Computed values

At the r²SCAN level, a (100) slab of SnTi5 (thickness ~8 Å, Zr replacing the outermost Ti atoms) shows a work function of 4.10 eV.

At the PBEsol+D3(BJ) level, the (11-20) surface of K2SiH6 in P-3m1 (10.6 Å film) shows a calculated band-gap energy of 1.37 eV.

At the PBEsol level, MgYRh2Sn2 in C2/m shows a volume per atom of 19.5 Å³ per atom.

According to PBEsol, a (110)-oriented FeMo2Ta3 surface in P4/mmm, tetragonal (6.7 Å thick film) has a density of states within about 0.2 eV of the Fermi energy of 1.099 states/eV per atom and a spin polarization ratio near the Fermi energy of -0.07 %.

At the HSE06 level, a lead dopant on a thallium site (next to 3 S) in Tl3SCl in C2/m, monoclinic (1 of 18 replaced) (remark: doubtful: it includes the strain energy of another functional's geometry) shows a substitution energy E_sub of 0.44 eV.

According to vdW-DF-C09, a tin dopant on a gallium site in Ga2Au in I4/mmm, tetragonal (biaxial ε_∥ = -1% on (001), doping level 1/16) has a density of states within about 0.4 eV of the Fermi energy of 0.285 states/eV per atom.

According to MS-PBEl, a (001)-oriented Ag2ClF2 surface in Fddd, orthorhombic (4.7 Å thick film) has a work function of 6.24 eV.

According to mBEEF, Ta3Zr3Si2Ge in P-62m, hexagonal has a density of states within about 0.4 eV of the Fermi energy of 0.770 states/eV per atom.